Simulation summary

According to phonons at Γ and the response to a field (r2SCAN), As$_{3}$Cd$_{2}$SbSi$_{2}$ [No. 5] has a static dielectric constant used in AMSET of 14.8 and an effective PO phonon energy ħω_PO of 23 meV.